DFT results

Calculations on a 10 µm, 8 × 10¹⁵ cm⁻³ doped 4H-Al3GaN4 epilayer with Quantum ESPRESSO (PBE) yield a breakdown voltage of 3300 V, a peak field at breakdown of 4.14 MV/cm, a log10 of the tunnelling current at breakdown of -4.43 A/cm² and a holes' ionisation threshold of 4.21 eV.
With diode avalanche simulation with ionisation coefficients from HSE06-matched PBE bands and PBE phonons, we obtain for a 0.6-micron GaAs layer with 3E16/cm³ doping a breakdown voltage of 19.6 V.
Calculations on 10 µm of 4H-GaN, doped to 7e15 cm⁻³ with VASP (mBJ) yield a breakdown voltage of 2200 V, a peak field at breakdown of 2.86 MV/cm and an electrons' drift velocity at breakdown of 0.807 10⁷ cm/s.
Calculations on a 0.6 µm, 1×10¹⁵ cm⁻³ doped Al3InP4 layer with diode avalanche simulation with ionisation coefficients from HSE06-matched PBE bands and PBE phonons yield a breakdown voltage of 43.1 V.
Calculations on a 1.4-micron InP layer with 3E16/cm³ doping with VASP (PBE) yield a breakdown voltage of 33.6 V, a log10 of the tunnelling current at breakdown of 2.78 A/cm², an electrons' ionisation threshold of 2.79 eV, an electrons' drift velocity at breakdown of 0.605 10⁷ cm/s and a field at which holes ionise 10⁴ times per cm of 0.300 MV/cm.
With VASP (mBJ), we obtain for SiC (4H polytype, thickness 7 µm, dopant density 1E+16 cm-3) a breakdown voltage of 1080 V and a holes' ionisation threshold of 4.29 eV.
With VASP (PBE), we obtain for 3C-C (thickness 10 µm, doping 5e15 cm⁻³) a breakdown voltage of 1850 V, an electrons' drift velocity at breakdown of 1.66 10⁷ cm/s and a holes' ionisation threshold of 6.28 eV.
Calculations on a 20 µm, 4 × 10¹⁵ cm⁻³ doped 4H-B2AsP epilayer with Quantum ESPRESSO (PBE) yield a breakdown voltage of 702 V, a peak field at breakdown of 1.01 MV/cm and a field at which electrons ionise 10⁴ times per cm of 1.29 MV/cm.